Simulation summary

The reaction Sn (adatom) + Sb (top layer) → Sn (top layer) + Sb (adatom) (incorporation of an adatom) on clean Si(001)-2×1, with its top layer of Sb (in-plane supercell area of 2.36 nm²) was studied in RPBE//r2SCAN+rVV10 (remark: not checked against measurements; includes a rearrangement of the surface), where its incorporation energy (negative if favourable) equals 0.62 eV.

the gas-phase dissociation Ga(SiH3) → Ga + SiH3 was studied in B2GP-PLYP-D3(BJ)//ωB97X-D3(BJ) (remark: not checked against measurements), where its bond dissociation energy D_0 equals 2.26 eV.

a substitutional hafnium impurity on a host site 2.3 Å below the stepped (10-15) face of ruthenium was studied in r2SCAN+rVV10 on rescaled rev-vdW-DF2 geometries (remark: the same calculation in rev-vdW-DF2 missed its lab check on pure metals), where its energy to replace one ruthenium atom with hafnium using the elemental solids as reservoirs equals -1.27 eV and its solute segregation energy (zero at the corresponding site 3.9 Å deep, negative where this site is more stable) equals -0.27 eV.

Within DD-PBE0, interstitial H in a-InGaZnO4 cooled at a rate of 270 K ps⁻¹ (remark: a learned potential made the glass; not checked against measurements; leaves out levels buried in the valence band; some of its traps are shallow in r2SCAN, and may ionise in a larger cell) is found to have a standard deviation over sites of the filled Kohn-Sham defect level (charge -1, as a hydroxyl beside two trapped electrons) of 0.47 eV.

N on O's site in amorphous In-Ga-Zn oxide (In:Ga:Zn = 3:1:1) (at an O site originally bonded to In at 2.06 Å, In at 2.06 Å, In at 2.17 Å, Fermi level at the conduction band minimum, against ½N2 and ½O2) was studied in HSE06 (remark: a learned potential made the glass; not checked against measurements, and a related check on crystals missed; a single hole may be bound too weakly; one site in one model), where its energy of formation for charge state 0 equals 4.26 eV.

Within r2SCAN ΔSCF on r2SCAN+rVV10 geometries, a surface Al atom (bonded to 6 Ru and 4 Al, and to Ta of the adsorbate; 0.1 Å below the adsorbate-free surface's top heavy atom; one of 2 alike) beside intact adsorbed Ta(NMe2)5 on bare RuAl (110) substrate (θ = 1.00 nm⁻²) (remark: its lab check passed, but had no case like this; at best metastable, as a reacted form is lower) is found to have an Al 2p3/2 relative binding energy (substrate line set to zero) of 0.07 eV, an Al 2p3/2 BE shift from the substrate line (initial-state part only) of 0.25 eV and a core-hole screening contribution to the Al 2p3/2 BE shift relative to the substrate signal of -0.18 eV.

CHF2 on Rh(111) was studied in rev-vdW-DF2, where its smallest bond length between C of the adsorbate and Rh of the surface equals 2.04 angstrom, its longest F-C bond length in the adsorbate equals 1.39 angstrom and its C–H bond distance in the adsorbate equals 1.10 angstrom.

grain boundary diffusion of P along the Σ5 (310)[001] symmetric tilt grain boundary in fcc Cu was studied in GGA-PBEsol (remark: the same calculation in r2SCAN missed its lab check), where its energy of P in the substitutional position above its ground-state configuration there equals 0.00 eV, its energy of the P–vacancy complex on Cu sites above the most stable P configuration there equals 0.41 eV and its ΔE_int for P (interstitial or interstitialcy, relative to the most stable P state there) equals 0.05 eV.

An O atom (neighbours Zn at 2.00 Å (which has 4 O), In at 2.15 Å (5 O), In at 2.19 Å (5 O), In at 2.20 Å (6 O)) in amorphous oxide with a metal composition of In:Ga:Zn = 3:1:2 (no defects, quench #2, broadening = 1 eV, energy calibrated to expt. ZnO peak) was studied in LAK with a full core hole on r2SCAN geometries (remark: not checked against measurements; a learned potential made the glass), where its σ_peak (O K-edge absorption, 1st of 2 peaks) equals 1.33 Mb and its absolute height of the 2nd of 2 peaks in the oxygen K-edge absorption spectrum equals 0.65 Mb.

A phosphorus–carbon defect pair (P(Si)–C(Si)) in α-quartz silicon dioxide (charge +1, C1 symmetry, local vibrational mode: the highest of 4) was studied in r²SCAN (remark: its lab check passed, but had no case like this), where its ν_harm equals 1534 cm^-1, its harmonic frequency with ¹³C substituted for ¹²C at the defect C atom equals 1494 cm^-1 and its ω_harm (¹⁶O→¹⁸O, one O at 1.27 Å from defect C) equals 1520 cm^-1.

Within harmonic transition-state theory on r2SCAN+rVV10//rev-vdW-DF2, the reaction H2* → 2 H* on Si-terminated tetragonal MoSi2(112) (remark: the same calculation in rev-vdW-DF2 missed its lab check on barriers) is found to have a log10(k_f/s⁻¹) at 200 °C of 3.4, a log10(k_f/s⁻¹) at 300 °C of 4.5, a log10(k_f/s⁻¹) at 400 °C of 5.2, a log10(k_rev/s⁻¹) at 300 °C, per site at unit coverages of -2.5 and a reactive sticking coefficient at 300 °C (log10) of -7.0.

An N atom (in C6H18HfN3; bonded to 2 C and Hf; one of 2 alike) of the adsorbed product of the step Hf(NMe2)4 → Hf(NMe2)3* + NMe2* on bare Ge(100) p(2×2) surface with tilted dimers (θ = 0.78 nm⁻²) was studied in r2SCAN ΔSCF on r2SCAN+rVV10 geometries (remark: its lab check passed, but had no case like this; the product may have lower forms), where its N 1s core-level binding energy (CLBE, from the surface's pre-adsorption vacuum level, aligned to one measured peak) equals 403.25 eV.

Within PBEsol + dilute-defect thermodynamics, a vacant copper site in Cu3Al (space group Pmmn, No. 59) (Wyckoff multiplicity 2, point symmetry mm2, axes chosen so that b > a) (remark: the same calculation in r2SCAN missed its lab check on diffusion in compounds) is found to have an effective formation energy at 300 °C in the stoichiometric crystal of 1.03 eV, an effective defect formation energy E_f,eff from the local Arrhenius slope of concentration at 300 °C, off-stoichiometric with 0.2 at.% excess Al of 0.93 eV and an effective defect formation energy E_f,eff from the local Arrhenius slope of concentration at 300 °C, off-stoichiometric with 0.2 at.% excess Cu of 1.12 eV.

Within rev-vdW-DF2, CH3C(C)C adsorbed on Ir(111) is found to have a net atoms-in-molecules (AIM) charge of the adsorbate of -0.62 e, a ΔWF on adsorption, 1.03 nm² per adsorbate of -0.58 eV and an ω_max of the adsorbate (harmonic) of 3027 cm^-1.

Within LAK, TaPd2 (space group Immm, No. 71) (r2SCAN-relaxed structure, a < b < c) is found to have an average Fermi velocity of 6.06 ×10⁵ m/s.

Within LAK on r2SCAN geometries, a Ga atom (bonded to 4 O; 3.72 Å from the defect) at interstitial H (charge -1; as H on metal; nearest metals In at 1.8 Å, In at 2.1 Å, Ga at 3.3 Å, Zn at 3.4 Å and In at 3.6 Å) in amorphous oxide with a metal composition of In:Ga:Zn = 2:2:1 (remark: such values missed their lab check; a learned potential made the glass; usually not the lowest form at this charge) is found to have a ⁷¹Ga QCC (C_Q) of -13.4 MHz.

LiPd (space group P-6m2, No. 187) was studied in r2SCAN + Boltzmann transport (remark: this method missed its lab check), where its electron-phonon resistivity at 295 K along [100] equals 2.28 uOhm cm, its electron-phonon resistivity at 295 K along [001] equals 9.45 uOhm cm and its ρ_ph,avg at 295 K (average over directions) equals 3.05 uOhm cm.

Within LAK on r2SCAN geometries, a Zn atom (bonded to 4 O; 3.30 Å from the defect) at interstitial H (charge -1; as a hydroxyl; nearest metals Zn at 2.4 Å, Zn at 2.5 Å, Zn at 2.6 Å, Zn at 2.6 Å and Zn at 2.7 Å) in amorphous In-Zn mixed oxide with a molar In-to-Zn ratio of 1:3 (remark: such values missed their lab check; a learned potential made the glass; it may ionize in a larger cell; metals trap two of the electrons, and in HSE06 such forms are almost never as stable as charge +1) is found to have a nuclear quadrupole coupling constant C_Q of ⁶⁷Zn of 21.5 MHz.

Within r2SCAN+rVV10, an isolated slab with 8 metal-atom layers built from bulk antipolar Pbca HfO2 in the (100) orientation (indexed with a = 10.0 Å, b = 5.2 Å, c = 5.0 Å, no adsorbates) (remark: this method missed its lab check) is found to have an interlayer relaxation between cation layers 1 and 2 relative to the bulk (numbered from the surface, averaged over both faces) of -2.2 %, an interlayer relaxation between cation layers 2 and 3 relative to the bulk (numbered from the surface, averaged over both faces) of 0.2 %, an interlayer relaxation between cation layers 3 and 4 relative to the bulk (numbered from the surface, averaged over both faces) of 0.0 % and an interlayer relaxation between cation layers 4 and 5 relative to the bulk (numbered from the surface, averaged over both faces) of 0.1 %.

A freestanding 0.65-nm-diameter nanowire oriented along the [0001] direction of niobium disilicide (NbSi2) (space group P6222, No. 180) (Nb5Si10 per period, 15 atoms in total) was studied in RPBE on rescaled r2SCAN geometries (remark: this method missed its lab check on elements' work functions; partly reconstructed from the ideal cut), where its electron work function equals 4.42 eV.

Within ωB97M-V//ωB97X-D3(BJ), gaseous CuCl(CO) (name: carbonylchlorocopper) is found to have a C 2p character of the added electron's orbital in the geometry-optimised anion of 60 %, an O 2p character of the added electron's orbital in the geometry-optimised anion of 22 %, a share of the attached electron's orbital in the relaxed anion not accounted for by the isolated atoms' occupied shells of 8 % and an rms radius of the anion orbital holding the extra electron after geometry relaxation of 1.8 angstrom.

SrGaGe (space group P63/mmc, No. 194) (at the r2SCAN equilibrium geometry) was studied in HSE06 + Boltzmann transport with a constant mean free path (remark: the same calculation in r2SCAN missed its lab check; the mean Hall coefficient's sign depends on the scattering that is assumed), where its ordinary Hall coefficient for B ∥ a and ω_cτ ≪ 1 at 295 K (R_H < 0 for electrons) equals -1.23 ×10⁻¹⁰ m³/C, its low-field ordinary R_H (295 K, H ∥ c) equals 2.46 ×10⁻¹⁰ m³/C and its direction-averaged initial slope dρ_H/dB of the ordinary Hall resistivity at 295 K (negative if electron-like) equals 0.001 ×10⁻¹⁰ m³/C.

Within scalar-relativistic r2SCAN, the Sr–In pair (neutral atoms, isolated) (lowest electronic state found, unrestricted calculation) is found to have an expectation value of the total spin-squared operator S² at r = 1.3 Å of 0.76, an expectation value of the total spin-squared operator S² at r = 1.4 Å of 0.76, an expectation value of the total spin-squared operator S² at r = 1.5 Å of 0.76, an expectation value of the total spin-squared operator S² at r = 1.6 Å of 3.76, an expectation value of the total spin-squared operator S² at r = 1.8 Å of 3.76 and an expectation value of the total spin-squared operator S² at r = 2 Å of 3.76.

cleavage of the SiF–SiH3O bond in gas-phase SiF(OSiH3) was studied in ωB97M-V//ωB97X-D3(BJ) (remark: not checked against measurements), where its bond dissociation energy D_0 equals 5.71 eV.